Simulation summary

- Ca4GeTe5 [I4]: PET-OMAD-S (machine-learned potential) Hill shear modulus 25.08 GPa, VRH-averaged elastic modulus E 61.48 GPa, second-order elastic constant C11 87.91 GPa, second-order elastic constant C12 17.98 GPa, second-order elastic constant C13 9.00 GPa, second-order elastic constant C33 88.70 GPa
- ordered Sc₀.₂₅In₀.₂₅Al₀.₅N [P4̄m2], +2.4% biaxial strain in the (001) plane, other dimensions held: DFT-HSE06 calculated smallest valence-to-conduction band gap at the same k-point 3.029 eV, E(ε) − E(0) 15.94 meV/atom, ⟨σ∥⟩ (tension positive) 8.329 GPa
- MgNiCuSn [F-43m]: DFT-r2SCAN room-temperature resistivity 10.0 μΩ cm
- anti-B-sesquioxide-type Mg3N2 [C2/m]: optB88-vdW calculated energy gap 1.58 eV; vs measured: Mg3N2 (anti-bixbyite, Ia-3): band gap 2.8 eV
- ordered Mg₀.₅Zn₀.₅Te [Pmc2₁]: DFT-PBEsol minimum optical phonon frequency ω_min at the Γ point (imaginary modes negative) 35.93 1/cm, κl,avg (300 K) 7.613 W/m·K, average lattice thermal conductivity of the isotopically pure crystal at 300 K 7.832 W/m·K
- KAuBr2 [R-3m]: DFT-HSE06 atomic volume 46.1 A^3/atom
- BiK₂LiCl₆ [R3]: DFT-PBEsol θD from the mean sound velocity 161.9 K
- ordered Ba₀.₅Ca₀.₅LiZn [P3̄m1]: PET-MAD-S 1.6 (machine-learned potential) bulk modulus B0 24 GPa
- CdSe [Fm3̄m], at 1 GPa: DFT-r2SCAN (remark: without LO-TO splitting) ω_max(Γ) 98 1/cm; vs measured: CdSe (wurtzite, P63mc) at ambient pressure: zone-centre TO phonon 169.1 cm⁻¹ (A1, Raman)
- VCuLi₂S₃Se [Cm]: AM05 mixing energy relative to Cu₃VS₃Se and Li₃VS₃Se in the R3m structure -5.449 meV/atom
- GaRu₂V [Fm3̄m]: HISS atomic volume 13.0 A^3/atom
- GeSiC [P3̄m1]: DFT-PBEsol atomic volume 14.5 A^3/atom
- Ta3MoN4 [P-6m2]: PET-OMAD-S (machine-learned potential) E_form -1.18 eV per atom
- KFeO3 [R3]: DFT-PBEsol bulk modulus B0 78 GPa
- BaRu2C2 [I4/mmm], on the lattice of BaFe2C2: AM05 (remark: without LO-TO splitting) ω_max(Γ) 583 1/cm
- Al₂Co₃W [P4/mmm], -0.75% biaxial strain in the (001) plane: DFT-HSE06 electronic density of states near the Fermi level (within about 0.2 eV) 0.153 states/eV per atom, E(ε) − E(0) 2.119 meV/atom, ⟨σ∥⟩ (tension positive) -3.996 GPa